Crystal	Space group	Functional	Result
Fe$_4$MgBaO$_8$	P-31m	HSE06	largest atomic moment 3.70 μB; magnetisation 0.00 T; lead of parallel spins over the best other order -308 meV per magnetic atom
MoW$_2$MgN$_6$	Cmcm	r2SCAN	density 8.04 g/cm³; energy above competing phases 439 meV/atom; cohesive energy 5.47 eV/atom; states at Fermi level 0.59 per eV per atom